Computed values

We ran DD-r2SCAN on zirconium at the gallium position in InGaZnO4 (P2/m, No. 10) (with its cations ordered, in its lowest form at each charge) (remark: not checked against measurements) and found that its lowest eigenvalue of the elastic dipole tensor in charge state +1, with the Fermi level at the VBM (positive for lattice expansion) is 9.5 eV, its elastic dipole tensor, middle principal component, q = +1, EF at VBM, positive if the defect expands the lattice is 9.5 eV and its P_max(q = +1, EF = E_VBM), largest eigenvalue of the elastic dipole tensor (positive = expansion) is 18.1 eV. When V_O defect in amorphous In-Ga-Zn oxide, In/Ga/Zn = 1/3/6 (154-atom sample no. 8) is calculated with DD-PBE0 (remark: a learned potential made the glass; not checked against measurements), the percolation threshold energy for long-range hopping above the most stable site, charge state +2 is 1.11 eV. When the surface dissociation step CH3C(C)CCCH3(ad) → 2 CH3CC(ad) on ruthenium(10-11) is calculated with RPBE//rev-vdW-DF2 (remark: not checked against measurements), the ΔE of reaction with adsorbates at infinite separation is -0.47 eV. We ran RPBE//rev-vdW-DF2 on the Mo(CH2CHCH2)4/N2H4 process for Mo, Mo(CH2CHCH2)4(g) + 6 N2H4(g) → Mo(s) + 12 HCN(g) + 16 H2(g) (remark: this method missed its lab check, putting depositions too far uphill) and found that its reaction energy (electronic) is 10.82 eV, its reaction free energy at 200 °C with each gas at 1 bar is -7.51 eV, its reaction free energy at 300 °C with each gas at 1 bar is -10.46 eV and its reaction free energy at 400 °C with each gas at 1 bar is -13.45 eV. We ran ωB97X-D3(BJ) on gaseous InMe(CF3) (name: methyl(trifluoromethyl)indium) and found that its stockholder (Hirshfeld) charge on In is 0.44 e, its Hirshfeld charge of the methyl ligand is -0.15 e, its Hirshfeld (stockholder) charge of the trifluoromethyl moiety is -0.29 e, its Hirshfeld spin on In is 0.68, its Hirshfeld spin on the Me ligand is 0.18 and its Hirshfeld spin population of the trifluoromethyl group is 0.14. When F⁻ formation from gaseous CF3CH2CHF2 by electron-induced ion-pair dissociation, leaving CHF2CH2CF2⁺ (parent molecule: 1,1,1,3,3-pentafluoropropane) is calculated with PBE0-D3(BJ)//ωB97X-D3(BJ) (remark: not checked against measurements), the Eth (thermochemical, 0 K) is 10.01 eV. When an O atom (bonded to 1 Ga and 2 Zn at 1.83 to 1.94 Å) in amorphous phase of In-Ga-Zn-O with 1:4:1 cation stoichiometry (defect-free, quenched sample 1) is calculated with r2SCAN with semicore states (remark: such values missed their lab check; a learned potential made the glass), the electric quadrupole coupling constant C_Q of the O-17 nucleus is 5.54 MHz. When copper in an interstitial position in zinc-blende SiGe (F-43m, No. 216) (an ordered alloy, charge 0, spin 1/2, about Td symmetry, nucleus: Si with 4 Ge at 2.40 Å, 9.9 Å from the atom with the most spin, mean of 12 alike) is calculated with r2SCAN on HSE06 geometries (remark: probably depends on the cell's size), the Voronoi spin population of the atom is 0.007 electrons.